Computed values

When the aqueous [WO3(C6H4NO2)(OH)]²⁻ ion (distorted octahedral, singlet, ligand bound by 1 carboxyl O and 1 ring N; ligand, in any protonation state: picolinate) is calculated with ωB97M-V/SMD//B3LYP-D4 with no outer waters, the Wiberg bond order from W to the ligand's carboxyl O is 0.28, the Wiberg bond order from W to the ligand's ring N is 0.23, the lowest Wiberg bond order from W to oxo is 1.36, the highest Wiberg bond order from W to oxo is 1.44 and the Wiberg bond order from W to hydroxide is 0.52.